{"formula": "TaMo2N", "sg": "C2/m, monoclinic", "case": "on the lattice of TaV2N", "xc": "DFT (PBEsol)", "lowest optical phonon at the zone centre (negative if imaginary) [cm⁻¹]": 158.7}
{"formula": "Hg4Se3S", "sg": "Amm2, orthorhombic", "case": "at 4 GPa", "xc": "DFT (PBEsol)", "lowest optical phonon at the zone centre (negative if imaginary) [cm⁻¹]": -26.86}
{"formula": "LuIrCoIn", "sg": "F-43m, cubic", "xc": "optB86b-vdW", "lowest optical phonon at the zone centre (negative if imaginary) [cm⁻¹]": 144.8}
{"formula": "Mg3Zn2O5", "sg": "C2/m, monoclinic", "case": "+1.5% biaxial strain in the (010) plane, other dimensions held", "xc": "r2SCAN meta-GGA", "lowest optical phonon at the zone centre (negative if imaginary) [cm⁻¹]": 131.0}
{"formula": "PdCu4Sb", "sg": "F-43m", "xc": "PET-OMAD-S (machine-learned potential)", "lowest optical phonon at the zone centre (negative if imaginary) [cm⁻¹]": 18.03}
{"formula": "Sr2K2NiO2Se2", "sg": "I4/mmm, tetragonal", "xc": "DFT (PBEsol)", "lowest optical phonon at the zone centre (negative if imaginary) [cm⁻¹]": 69.15}
{"formula": "NbNi4", "sg": "I4/m, tetragonal", "xc": "MACE-MPA-0 (machine-learned potential)", "lowest optical phonon at the zone centre (negative if imaginary) [cm⁻¹]": 157.4}
{"formula": "L12 Ni3Ge", "case": "-0.8% uniaxial strain along [111]", "xc": "DFT-LDA", "lowest optical phonon at the zone centre (negative if imaginary) [cm⁻¹]": 173.6}
{"formula": "La2SeF2Cl2", "sg": "R-3m, rhombohedral", "xc": "rVV10", "lowest optical phonon at the zone centre (negative if imaginary) [cm⁻¹]": 54.69}
{"formula": "LuWO4", "sg": "P2/c, monoclinic", "case": "at 10 GPa", "xc": "PET-OMAD-S (machine-learned potential)", "lowest optical phonon at the zone centre (negative if imaginary) [cm⁻¹]": 84.56}
{"formula": "CaRhAg", "sg": "Imma", "xc": "MACE-MPA-0 (machine-learned potential)", "lowest optical phonon at the zone centre (negative if imaginary) [cm⁻¹]": 57.73}
{"formula": "Mg6IrRh2Cu3", "sg": "C2/m, monoclinic", "case": "at 3 GPa", "xc": "DFT (PBEsol)", "lowest optical phonon at the zone centre (negative if imaginary) [cm⁻¹]": 53.67}